| crystal | symmetry | functional | ν of the strongest IR band [cm^-1] | IR intensity of the most intense mode [km/mol] | ΣI_IR [km/mol] | frequency of the highest polar LO mode [cm^-1] |
|---|---|---|---|---|---|---|
| hexagonal LaInO3 (lanthanum indate) | P63/mmc, hexagonal | r²SCAN | 284 | 2321 | 3758 | 631 |
| orthorhombic BiCu2O2(AsO4) | Pnma, orthorhombic | r2SCAN and HSE06 | 708 | 993 | 6215 | 905 |
| tetragonal TiSn2O6 | P42/mnm, tetragonal | r²SCAN | 230 | 2627 | 11405 | 762 |
| orthorhombic Rb2BiWO4(PO4) | Ibca, orthorhombic | r²SCAN | 928 | 1516 | 8615 | 1098 |
| monoclinic PSe | P21/c, monoclinic | r2SCAN+rVV10 and r2SCAN | 322 | 56.7 | 178 | 446 |
| tetragonal Hf2FePdSb2 | I-42d, tetragonal | r²SCAN | 254 | 1248 | 3051 | 291 |
| orthorhombic LiIO3 (lithium iodate) | Pna21, orthorhombic | r²SCAN | 769 | 431 | 2332 | 860 |
| double perovskite Ba2MgUO6 | - | r²SCAN | 568 | 3197 | 7659 | 676 |
| orthorhombic FeAlF5 | Immm, orthorhombic | r2SCAN+U and HSE06 | 628 | 635 | 2283 | 787 |
| herbertsmithite (Cu3Zn(OH)6Cl2) | - | r2SCAN and HSE06 | 3454 | 6675 | 13864 | 3541 |
| monoclinic Nb2Si2O8(SO4) | Cc, monoclinic | r²SCAN | 886 | 3147 | 25390 | 1268 |
| SrAu2F8 | I422 | r²SCAN | 576 | 676 | 1793 | 633 |